Computed values

1. MgYCuP2 [P3m1], In substituting for Mg, 1 in 9: DFT-r2SCAN (remark: doubtful) energy of substitution 1.8 eV
2. delta-MoN [P6_3mc, #186], silver at the molybdenum position (AgMo) (site 1 of 2), 1 in every 16 substituted: DFT-HSE06 energy of substitution 4.7 eV
3. Sn2Si5 [P1], Al substituting for Si (site 10 of 10), 1 in 20: SevenNet-0 (machine-learned potential) energy of substitution 0.2 eV
4. Ti2ZrTe6 [P-31m, #162], indium at the titanium position (InTi), 1 in every 6 substituted: DFT (LDA) (remark: doubtful: it includes the strain energy of another functional's geometry) energy of substitution 2.3 eV
5. LaCr6S8 [R-3], Se substituting for S (3-fold site), 1 in 16: DFT-PBEsol energy of substitution 0.9 eV
6. IrMg3Ca2 [P6_3/mmc, #194], sodium at the calcium position (NaCa), 1 in every 12 substituted: vdW-DF (remark: doubtful: it includes the strain energy of another functional's geometry) energy of substitution 0.7 eV
7. TaTiO4 [Cmm2, #35], platinum at the titanium position (PtTi) (site 2 of 3), 1 in every 6 substituted: DFT-HSE06 (remark: doubtful: it includes the strain energy of another functional's geometry) energy of substitution 7.1 eV
8. Sc3O [R-3c], La substituting for Sc, 1 in 24: PET-OMat-S (machine-learned potential) energy of substitution 0.6 eV
9. B11 TiAg [P4/nmm], Mn substituting for Ti, 1 in 16: DFT-HSE06 (remark: doubtful: the cells may be in different spin or electronic states, so their differences needn't come from the stated change) energy of substitution 0.7 eV
10. BiSbSe2Te [P-1, #2], iodine at the selenium position (ISe) (next to 2 Bi and 1 Sb), 1 in every 12 substituted: rVV10 energy of substitution -0.1 eV
11. Zn2CuPd [P4/mmm, #123], platinum at the palladium position (PtPd), 1 in every 8 substituted: PET-OMAD-S (machine-learned potential) energy of substitution -0.1 eV
12. Ba3PAs [Cmmm], Se substituting for As (4-fold site), 1 in 6: DFT-r2SCAN (remark: doubtful) energy of substitution -1.2 eV
13. Ge3N4 [I4_1/amd, #141], molybdenum at the germanium position (MoGe) (6-fold site), 1 in every 12 substituted: DFT (LDA) (remark: doubtful: it includes the strain energy of another functional's geometry) energy of substitution 1.3 eV
14. SnFBr [P2_1/m, #11], chlorine at the fluorine position (ClF), 1 in every 12 substituted: DFT-HSE06 (remark: doubtful: it includes the strain energy of another functional's geometry) energy of substitution 2.1 eV
15. In3GaAl2As6 [Cm], Ge substituting for In (site 2 of 3), 1 in 9: PET-OMAD-S (machine-learned potential) energy of substitution 0.6 eV
16. Rb2AgBiCl6 [I4/m], O substituting for Cl (4-fold site), 1 in 18: DFT-r2SCAN energy of substitution 1.6 eV
17. ferroelectric LiNbO3 [R3c], Pt substituting for Li, 1 in 14: DFT-r2SCAN energy of substitution 7.2 eV
18. NiHfP [P-6m2, #187], aluminum at the nickel position (AlNi), 1 in every 12 substituted: MACE-MPA-0 (machine-learned potential) energy of substitution 1.9 eV
19. K2RbSbBr6 [R3, #146], selenium at the bromine position (SeBr) (site 2 of 2), 1 in every 18 substituted: DFT (LDA) (remark: doubtful: it includes the strain energy of another functional's geometry) energy of substitution 2.7 eV
20. In5Al2Sb7 [Imm2], Si substituting for Sb (site 3 of 4), 1 in 14: r2SCAN-L (remark: doubtful: it includes the strain energy of another functional's geometry) energy of substitution 1.2 eV
21. Fe3Sr2O3S2 [Pbam, #55], nitrogen at the sulfur position (NS), 1 in every 8 substituted: DFT (LDA) (remark: doubtful: it includes the strain energy of another functional's geometry) energy of substitution 2.2 eV
22. Sc4AsSbBi2 [P2/m], Te substituting for Sb, 1 in 4: SevenNet-0 (machine-learned potential) energy of substitution -0.9 eV
23. Al4Ir5Hf [P4/mmm, #123], silver at the iridium position (AgIr) (13-fold site), 1 in every 20 substituted: DFT-HSE06 (remark: doubtful: it includes the strain energy of another functional's geometry) energy of substitution 2.6 eV
24. kesterite SnZnCu2S4, lutetium at the tin position (LuSn), 1 in every 4 substituted: DFT-r2SCAN energy of substitution -3.2 eV
25. YBaF5 [C2/c, #15], lanthanum at the yttrium position (LaY), 1 in every 4 substituted: DFT-HSE06 (remark: doubtful: it includes the strain energy of another functional's geometry) energy of substitution 0.2 eV
26. MoIr3 [P63/mmc], Be substituting for Ir, 1 in 18: r2SCAN+SOC (remark: doubtful: it includes the strain energy of another functional's geometry) energy of substitution 0.5 eV
27. CaLa2Ir [R3m], Sr substituting for La (site 1 of 2), 1 in 14: PET-OMat-S (machine-learned potential) energy of substitution 0.6 eV
28. cubic V3Si, beryllium at the silicon position (Be_Si), 1 in every 8 substituted: SevenNet-0 (machine-learned potential) energy of substitution 1.7 eV
29. gamma-MoC [P-6m2, #187], palladium at the molybdenum position (PdMo), 1 in every 18 substituted: AM05 (remark: doubtful: it includes the strain energy of another functional's geometry) energy of substitution 3.3 eV
30. W2Ti2N3 [I4/mmm, #139], carbon at the nitrogen position (CN) (next to 4 Ti and 2 W), 1 in every 15 substituted: DFT-PBEsol energy of substitution 1.4 eV
31. Mo2VSnS8 [P3m1], Bi substituting for Mo (site 1 of 2), 1 in 6: vdW-DF-cx (remark: doubtful: it includes the strain energy of another functional's geometry) energy of substitution 4.5 eV
32. NbHf2Sb [P4/mmm, #123], tantalum at the niobium position (TaNb), 1 in every 8 substituted: SevenNet-l3i5 (machine-learned potential) energy of substitution 0.1 eV